r2SCAN+D3(BJ) gives an isolated sheet of monoclinic ordered W$_{0.4}$Mo$_{0.6}$S$_{0.6}$Se$_{1.4}$ (Cm) (1 layer) a cleavage energy of 0.44 J m-2.
r2SCAN+D3(BJ) gives Sb substituting for Te (site 1 of 2) in In3GaTe2Se2 (P3m1) (1 in 8) a ΔE$_{sub}$ of 1.48 eV.
DFT (PBEsol) gives the (110) fluorite-type SrF$_2$ surface (10.2 Å film) an electron affinity (EA) of 0.93 eV.
optB88-vdW predicts that a neutral Li interstitial in hcp Li (P63/mmc) (48-atom cell, from the pure elements) (remark: doubtful: it includes the strain energy of another functional's geometry) has a formation energy E$_f$ of 0.77 eV.
DFT (PBEsol) predicts that a neutral Sn-on-Si antisite (next to 3 C) in Sn2Si3C4Ge (Cm) (30-atom cell) has an average outward movement of the atoms coordinating the defect site of 0.220 Å and a largest host-atom relaxation distance of 0.221 Å.
DFT (PBEsol) predicts that the (11-20) surface of FePd (R-3m) (4.0 Å film) has a surface formation energy of 2.06 J m-2.
DFT (PBE) predicts that the (110) tetragonal ordered Hf$_{0.5}$Ti$_{0.5}$N surface (P4/mmm) (4.3 Å film) has a surface formation energy of 1.42 J m-2.
optB88-vdW gives the (010) orthorhombic WMoC surface (Pna2$_1$) (12.2 Å film) a DOS near E$_F$ (about ±0.2 eV) of 0.582 states/eV per atom.
LDA (VWN) predicts that a (010) film of VNi2 (about 7 Å thick, with Cr for the outermost V) has a net spin moment of 0.45 μB/atom.
HSE06 hybrid DFT predicts that the neutral O vacancy (site 4 of 4) in monoclinic ordered Hf$_{0.5}$Ti$_{0.5}$O$_2$ (P2$_1$) (24-atom cell) has a calculated widest band gap in the vicinity of the Fermi level of 3.469 eV and a calculated energy gap between occupied and unoccupied states of 0.445 eV. In the lab, Hf0.5Ti0.5O2 (orthorhombic, Pbcn) shows an optical gap of 3.42 eV (film, annealed, indirect allowed transition, XPS Hf:Ti 0.38:0.62, optical absorption).
r2SCAN meta-GGA gives the (001) tetragonal CuAuSn surface (I4/mmm) (12.8 Å film) a work function φ of 4.62 eV.
HSE06 hybrid DFT predicts that monoclinic RuAs$_4$ (P2$_1$/c) has a calculated band gap E$_g$ of 0.73 eV.
r2SCAN meta-GGA gives Sn substituting for Ge in Si4C3Ge (Amm2) (1 in 4) a DOS near E$_F$ (about ±0.4 eV) of 0.101 states/eV per atom.
rev-vdW-DF2 gives Se incorporated on the P sublattice in zinc-blende AlP (F$\bar{4}$3m) (1 in 27) a calculated widest band gap in the vicinity of the Fermi level of 1.711 eV and a calculated energy gap between occupied and unoccupied states of 0.000 eV. When undoped AlP (F-43m) is measured, the band gap is 2.42 eV (298 K).
PBE+rVV10L gives an isolated sheet of BiSbTe$_3$ an electron affinity (EA) of 4.31 eV.
PBEsol+D3(BJ) predicts that the (010) monoclinic Al$_6$As$_4$SbP surface (Cm) (6.1 Å film) has an E$_{vac}$ − E$_{VBM}$ of 5.14 eV.
HSE06@PBE gives diamond cubic Si a calculated band gap E$_g$ of 1.17 eV. Measurements on Si (Fd-3m) find a band gap of 1.1 eV (bulk).
DFT (PBE) predicts that the neutral Hf vacancy in tetragonal HfO$_2$ (24-atom cell, Hf-rich) has a formation energy E$_f$ of 16.14 eV.
DFT (PBE) gives the (11$\bar{2}$0) 2H-LiNbS$_2$ surface (6.7 Å film) (remark: doubtful: the gap is so narrow that the bands may be crossed or inverted) a calculated band gap E$_g$ of 0.13 eV.
DFT (PBEsol) gives orthorhombic Mn$_2$PtNi$_9$ (Cmmm) an E$_f$ of -0.06 eV per atom.
DFT (PBE) predicts that an isolated sheet of 3R-NbS$_2$ (1 layer) has a DOS near E$_F$ (about ±0.2 eV) of 0.859 states/eV per atom.
r2SCAN meta-GGA predicts that B incorporated on the N sublattice (next to 4 Hf and 2 Ti) in tetragonal HfTi$_2$N$_3$ (I4/mmm) (1 in 15) has a cell length a of 3.097 Å, a lattice parameter c of 13.09 Å, an avg. dopant–NN distance (6 neighbors) of 2.210 Å and a per-atom volume change ΔV/V$_0$ of 1.275 %.
PW91 predicts that a (100) surface slab of Al$_2$Cu (about 9 Å thick) has a DOS near E$_F$ (about ±0.2 eV) of 0.377 states/eV per atom.
DFT (PBEsol) gives rhombohedral ordered Sn$_{0.5}$Si$_{0.5}$ (R3m) a volume per atom of 26.7 A^3/atom.